First-principles data

Crystal	Symmetry	Case	Functional	Result
Na6CS	Pmmm	-	PBEsol	volume 26.3 Å³ per atom
Al4NPAs2	R3m	at p = 9 GPa	TPSS	calculated band gap 0.00 eV
Pb2TiSnO6	I4mm	-	SevenNet-0 (machine-learned potential)	volume 13.4 Å³ per atom
ordered Sn0.5Ge0.5S	Pmn21	shear strain of +1.5% between the [001] and [010] directions	LDA	hole mass (harmonic mean over directions) 0.301 m_e